Computed values

Calculations on the IrY2Si2 (100) surface [P4/mbm, no. 127] (6.4-Å-thick slab) with HSE06 yield a density of states within about 0.2 eV of the Fermi level of 0.631 states/eV per atom. Calculations on NiIr2 [Immm, no. 71] with HSE06 yield a density of states within about 0.2 eV of the Fermi level of 0.798 states/eV per atom and a mean Fermi velocity of 4.868 10⁵ m/s. Calculations on a (110)-oriented film of Co2Fe3Mn2 (thickness ≈ 11 Å, indices referred to the ordered cell, Pd substituted for the outermost Co) with HSE06 yield a density of states within about 0.2 eV of the Fermi level of 0.279 states/eV per atom, a spin polarisation near the Fermi level of -5.69 % and a largest spin moment on one atom of 3.775 μB. Calculations on a (001)-oriented film of AgPd6Fe2 (thickness ≈ 8 Å, indices referred to the ordered cell, Mn substituted for the outermost Fe) with PBEsol yield a density of states within about 0.2 eV of the Fermi level of 0.736 states/eV per atom, a spin polarisation near the Fermi level of 4.07 % and a largest spin moment on one atom of 4.138 μB. With LDA, we obtain for the CoHf3Ge2 (100) surface [Pnma, no. 62] (15.8-Å-thick slab) a density of states within about 0.2 eV of the Fermi level of 0.729 states/eV per atom. Calculations on a (001)-oriented film of Pt4Ti (thickness ≈ 14 Å, indices referred to the ordered cell, Au substituted for the outermost Pt) with OFR2 yield a density of states within about 0.2 eV of the Fermi level of 0.788 states/eV per atom. With r2SCAN-L, we obtain for WCr4 [I4/m] a density of states within about 0.2 eV of the Fermi level of 0.685 states/eV per atom. Calculations on a sheet of TaSn2SSe5 [Cm] (2 layers) with HSE12 yield a density of states within about 0.2 eV of the Fermi level of 0.138 states/eV per atom.